According to r2SCAN on PBEsol geometries, Ta-site Mo impurity at the screw dislocation (b = 1/2⟨111⟩) in elemental tantalum (Ta) in Im$\bar{3}$m (slip vector 1/2⟨111⟩, line sense along ⟨111⟩, one defect per 8.5 Å of dislocation length) (remark: this method missed its lab check; only the best place tried, as it's hardly bound or is repelled) has a dislocation binding energy E$_b$ (E$_b$ > 0 means attraction) of 0.00 eV.
According to RPBE on PBEsol geometries, Ag interstitial at the 1/2⟨110⟩ edge dislocation in metallic silver (Ag) in Fm$\bar{3}$m (b = 1/2⟨110⟩, ξ ∥ ⟨112⟩, (111) glide plane, defect repeated periodically every 9.9 Å along the line) (remark: the same calculation in r2SCAN missed its lab check; may not be converged with the cell's size) has a dislocation binding energy E$_b$ (E$_b$ > 0 means attraction) of 1.42 eV.
According to r2SCAN on PBEsol geometries, Ga solute substituting for Pt at the 60° dislocation with Burgers vector 1/2⟨110⟩ in platinum (Pt) in Fm$\bar{3}$m (b = 1/2⟨110⟩, ξ ∥ ⟨110⟩, (111) glide plane, defect repeated periodically every 8.3 Å along the line) (remark: this method missed its lab check in other metals) has a dislocation binding energy E$_b$ (E$_b$ > 0 means attraction) of 0.15 eV.
At the r²SCAN level, aluminum interstitial at the C-core Lomer edge dislocation in carborundum (SiC) in F$\bar{4}$3m (Burgers vector 1/2⟨110⟩, line along ⟨110⟩, glide plane (001), core structure: 5/7 ring, one defect per 12.3 Å of line) (remark: this method missed its lab check in Si; the crystal between the cell's cores is strongly sheared) shows a segregation energy to the dislocation for charge state +3, sign chosen so that positive means attraction of 2.09 eV.
According to HSE06 on r2SCAN geometries, Sc replacing Ga at an edge-type threading dislocation with an a-type Burgers vector in gallium mononitride (GaN) in P6$_3$mc (Burgers vector 1/3⟨11-20⟩, line along [0001], glide plane (1-100), core structure: 5/7 ring, one defect per 10.4 Å of line) (remark: the same calculation in r2SCAN missed its lab check in Si) has an E$_b$ to the dislocation (E$_b$ > 0 attractive), E$_F$ − E$_{VBM}$ = 1.6 eV of 0.99 eV and an E$_b$ to the dislocation (E$_b$ > 0 attractive), E$_F$ − E$_{VBM}$ = 2.8 eV of 1.26 eV.
According to dielectric-dependent r2SCAN hybrid on r2SCAN geometries, Si on P's site at the Al core of the 30° Shockley partial in AlP in F-43m (Burgers vector 1/6⟨112⟩, line along ⟨110⟩, glide plane (111), core structure: glide set, with its core atoms paired along the line, one defect per 15.5 Å of line) (remark: the same calculation in r2SCAN missed its lab check in Si; includes the potential of a charged line, which depends on the cell) has an E$_b$ to the dislocation, attraction positive, E$_F$ − E$_{VBM}$ = 55% of E$_g$, q = +1 at the core and -1 in the bulk of 0.90 eV.
At the dielectric-dependent r2SCAN hybrid on r2SCAN geometries level, sodium interstitial at the 30° Shockley partial in germanium (Ge) in Fd$\bar{3}$m (Burgers vector 1/6⟨112⟩, line along ⟨110⟩, glide plane (111), core structure: glide set, with its core atoms paired along the line, one defect per 16.1 Å of line) (remark: the same calculation in r2SCAN missed its lab check in Si; an electronic state is unsure) shows a segregation energy to the dislocation for charge state +1, sign chosen so that positive means attraction of 1.33 eV.
According to HSE06 on r2SCAN geometries, substitutional O on the As site at the Al-core 30° Shockley partial in aluminium arsenide (AlAs) in F$\bar{4}$3m (Burgers vector 1/6⟨112⟩, line along ⟨110⟩, glide plane (111), core structure: glide set, with its core atoms paired along the line, one defect per 16.1 Å of line) (remark: the same calculation in r2SCAN missed its lab check in Si; includes the potential of a charged line, which depends on the cell) has a segregation energy to the dislocation for charge state +1, sign chosen so that positive means attraction of 1.11 eV and a segregation energy to the dislocation for charge state -1, sign chosen so that positive means attraction of 1.03 eV.
According to HSE06 on r2SCAN geometries, Si interstitial at the perfect 60° dislocation in elemental silicon (Si) in Fd$\bar{3}$m (Burgers vector 1/2⟨110⟩, line along ⟨110⟩, glide plane (111), core structure: glide set, with a 5/7 ring and its core atoms paired along the line, one defect per 15.4 Å of line) (remark: the same calculation in r2SCAN missed its lab check) has a dislocation binding energy with the Fermi level at the middle of the band gap, positive if attractive, defect charge +2 in the bulk and 0 at the dislocation core of 2.12 eV and a segregation energy to the dislocation for charge state 0, sign chosen so that positive means attraction of 2.42 eV.
According to RPBE on PBEsol geometries, Ni solute substituting for Au at the 60° dislocation with Burgers vector 1/2⟨110⟩ in gold (Au) in Fm$\bar{3}$m (b = 1/2⟨110⟩, ξ ∥ ⟨110⟩, (111) glide plane, defect repeated periodically every 8.7 Å along the line) (remark: the same calculation in r2SCAN missed its lab check in other metals) has a dislocation binding energy E$_b$ (E$_b$ > 0 means attraction) of 0.10 eV.
According to r²SCAN, As_N at the perfect screw dislocation in boron nitride (BN) in F$\bar{4}$3m (b = 1/2⟨110⟩, u = ⟨110⟩, minimum-energy core found, linear defect density of one per 10.2 Å) (remark: this method missed its lab check in Si) has an E$_b$ to the dislocation (E$_b$ > 0 attractive), E$_F$ − E$_{VBM}$ = 1.66 eV of 1.16 eV and an E$_b$ to the dislocation (E$_b$ > 0 attractive), E$_F$ − E$_{VBM}$ = 3.68 eV of 1.25 eV.
According to HSE06 on r2SCAN geometries, the P vacancy at the In core of the 90° Shockley partial in InP in F-43m (Burgers vector 1/6⟨112⟩, line along ⟨110⟩, glide plane (111), core structure: glide set, with the double-period reconstruction, one defect per 16.7 Å of line) (remark: the same calculation in r2SCAN missed its lab check in Si; includes the potential of a charged line, which depends on the cell) has an E$_b$ to the dislocation (E$_b$ > 0 attractive), E$_F$ − E$_{VBM}$ = 0.82 eV of 1.54 eV and an E$_b$ to the dislocation (E$_b$ > 0 attractive), E$_F$ − E$_{VBM}$ = 1.35 eV of 1.01 eV.